Calculated properties

According to PET-OMat-S (machine-learned potential), Hf2TaSn (Ama2) has a ΔEf of -0.13 eV/atom.